DFT results

formula & space group & case & experiment & method & remark & result \\
\hline
Al$_3$Ni$_5$ & Cmmm & -1% isotropic strain within the (001) plane & - & PET-OMat-S (machine-learned potential) & - & volume 11.5 Å³ per atom \\
Au$_2$Eu$_2$In & P4/mbm & - & - & PBE+U & - & volume 27.7 Å³ per atom \\
arsenic trichloride & P2$_1$2$_1$2$_1$ & -2% uniaxial deformation along [001] & - & rev-vdW-DF2 & - & calculated band gap 3.57 eV \\
CaTi2O5 & Pmmn & at 10 GPa & - & HSE06 & - & calculated band gap 4.21 eV \\
C$_2$Mo$_3$N$_2$Nb & Pmm2 & - & - & PBE & - & calculated band gap 0.00 eV \\
magnesium chromite & I4$_1$/amd & (001)-plane biaxial strain: +3%, cell clamped out of plane & - & mBJ & - & mean electron effective mass 1.83 electron masses \\
ReMo$_3$S$_8$ & Pm & biaxially strained by +1.6% in the (001) plane & - & PBE+D3(BJ) & - & volume 17.5 Å³ per atom \\
LaBiFe2O6 & R3 & - & - & r2SCAN+rVV10 & - & density of states at the Fermi level 0.476 states/eV per atom; spin polarisation near the Fermi level -100 %; largest spin moment on one atom 3.864 μB \\
CHf$_2$MoN$_2$ & P3m1 & (0001)-plane biaxial strain: -1.5%, cell clamped out of plane & - & PBEsol & - & mean distance to the nearest neighbour 2.167 Å; shortest distance from N to its first shell of neighbours 2.143 Å; longest distance from N to its first shell of neighbours 2.272 Å \\
tetragonal tantalum & P4$_2$/mnm & - & Ta (phase not stated): band gap 0 eV (a metal, no gap) & revPBE & - & calculated band gap 0.00 eV \\
MgO$_4$Pb$_3$ & I4mm & - & - & LDA & doubtful & hole mass (harmonic mean over directions) 2.839 m_e \\
trigonal yttrium oxysulfide & - & (11-20)-plane biaxial strain: +2%, cell clamped out of plane & - & PBE & - & calculated smallest direct gap 3.165 eV \\